Computed values

According to r²SCAN+U+rVV10, C₃H₁₁MnNO₈P₂ in P1̄ has an electron effective mass of 1.00 m0.
According to DFT-r2SCAN, Bi₂Cu₂HfO₄S₂ in I4/mmm has an electron effective mass of 0.30 m0.